1. La2ScPt3Si4 in P-4m2: DFT-r2SCAN electrons per atom (filled shells, Pt 5d) 8.9, band centre from the Fermi level (filled shells, Pt 5d) -4.11 eV, electrons per atom (filled shells, Si 3p) 2.9, band centre from the Fermi level (filled shells, Si 3p) -3.28 eV
2. RbMgNiCl6 in C2: r2SCAN+U+rVV10 quadrupole coupling size (Mg) 3.19 MHz, highest NQR line (Mg) 0.866 MHz, field gradient Vzz (Ni) -2.77 ×10²¹ V/m², field gradient's asymmetry (Ni) 0.09, quadrupole coupling size (Ni) 10.9 MHz, highest NQR line (Ni) 5.44 MHz
3. InMgZn2 in Amm2: DFT-r2SCAN mean Bader basin volume (Mg) 7.3 Å³, mean Bader basin volume (Zn) 22.0 Å³, mean Bader basin volume (In) 24.6 Å³
4. Bi4S9Y2 in P-3c1: r2SCAN shifted to the HSE06 gap+SOC refractive index at 589 nm (across c) 4.14, refractive index at 589 nm (along c) 4.31
5. MgNa2O8P2Sr in C2/c: DFT-r2SCAN mean Bader basin volume (Na) 8.0 Å³, mean Bader basin volume (Sr) 16.4 Å³, mean Bader basin volume (Mg) 4.5 Å³, mean Bader basin volume (P) 2.7 Å³, mean Bader basin volume (O) 14.9 Å³
6. Cm(SO4)F in Pnma: DFT-r2SCAN field gradient Vzz (S) 1.89 ×10²¹ V/m², field gradient's asymmetry (S) 0.75, quadrupole coupling size (S) 3.17 MHz, highest NQR line (S) 1.73 MHz, field gradient Vzz (F) 5.17 ×10²¹ V/m², field gradient's asymmetry (F) 0.66
7. Se4TeTi in P2/m: r2SCAN+rVV10 field gradient Vzz (Ti) -1.51 ×10²¹ V/m², field gradient's asymmetry (Ti) 0.37, quadrupole coupling size (Ti) 9.01 MHz, highest NQR line (Ti) 1.90 MHz, field gradient Vzz (Te) 7.12 ×10²¹ V/m², field gradient's asymmetry (Te) 0.02
8. Ge2LaMgZn2 in P-3m1: DFT-r2SCAN reflectance (450 nm) 54 %, reflectance (550 nm) 50 %, reflectance (633 nm) 53 %, reflectance (650 nm) 53 %